monoclinic Fe5Te4 (C2/m, No. 12)
functional: DFT (r2SCAN)
magnetic moment per atom: 0.00 Bohr magnetons per atom

Rb3ReF8 (P63mc)
functional: DFT (r2SCAN)
magnetic moment per atom: 0.17 Bohr magnetons per atom

cubic MnV4S8 (F-43m, No. 216)
functional: DFT (r2SCAN)
magnetic moment per atom: 0.85 Bohr magnetons per atom

trigonal SrPaUS6 (P-31c, No. 163)
functional: r2SCAN+rVV10
magnetic moment per atom: 0.11 Bohr magnetons per atom

monoclinic CaCuAs2O7 (P21/c, No. 14)
functional: DFT (r2SCAN)
magnetic moment per atom: 0.00 Bohr magnetons per atom

orthorhombic ZnFeF4 (Cmmm, No. 65)
functional: r2SCAN+U
magnetic moment per atom: 0.00 Bohr magnetons per atom

orthorhombic OsCl4 (Cmmm, No. 65)
functional: r2SCAN+rVV10
magnetic moment per atom: 0.00 Bohr magnetons per atom

trigonal AlV2F9 (P-3m1, No. 164)
functional: r2SCAN+U
magnetic moment per atom: 0.00 Bohr magnetons per atom

tetragonal FeRh3Pt12 (P4/mmm, No. 123)
functional: DFT (r2SCAN)
magnetic moment per atom: 0.64 Bohr magnetons per atom

monoclinic Eu2F5 (C2/c, No. 15)
functional: DFT (r2SCAN)
magnetic moment per atom: 1.86 Bohr magnetons per atom

monoclinic Pu3As2O2 (C2/m, No. 12)
functional: DFT (r2SCAN)
magnetic moment per atom: 2.00 Bohr magnetons per atom

RbK3(O2)3 (R-3c)
functional: DFT (r2SCAN)
magnetic moment per atom: 0.20 Bohr magnetons per atom

monoclinic Rb3Bi2PuS6 (C2/m, No. 12)
functional: r2SCAN+rVV10
magnetic moment per atom: 0.00 Bohr magnetons per atom

monoclinic Sr3GaIrO7 (Cm, No. 8)
functional: DFT (r2SCAN)
magnetic moment per atom: 0.17 Bohr magnetons per atom

monoclinic Ba2CaTaO6 (C2/m, No. 12)
functional: DFT (r2SCAN)
magnetic moment per atom: 0.10 Bohr magnetons per atom

triclinic Tl2MnAuBr6 (P1, No. 1)
functional: r2SCAN+U+rVV10
magnetic moment per atom: 0.40 Bohr magnetons per atom

Tl4PuO5 (I4/m)
functional: DFT (r2SCAN)
magnetic moment per atom: 0.00 Bohr magnetons per atom

hexagonal K2GdF6 (P-62m, No. 189)
functional: DFT (r2SCAN)
magnetic moment per atom: 0.00 Bohr magnetons per atom

monoclinic Y4FeAl (C2/m, No. 12)
functional: DFT (r2SCAN)
magnetic moment per atom: 0.00 Bohr magnetons per atom

trigonal Cr2UO6 (P-31m, No. 162)
functional: r2SCAN+U
magnetic moment per atom: 0.00 Bohr magnetons per atom

monoclinic AcPaMoO6 (Pc, No. 7)
functional: DFT (r2SCAN)
magnetic moment per atom: 0.22 Bohr magnetons per atom

monoclinic Ta2Co3Ni2 (C2/m, No. 12)
functional: DFT (r2SCAN)
magnetic moment per atom: 0.42 Bohr magnetons per atom

NiAu2(NH3)2(CN)4 (C2/c)
functional: r2SCAN+rVV10
magnetic moment per atom: 0.00 Bohr magnetons per atom

monoclinic Tl2NpPuS4 (P2/m, No. 10)
functional: r2SCAN+rVV10
magnetic moment per atom: 0.00 Bohr magnetons per atom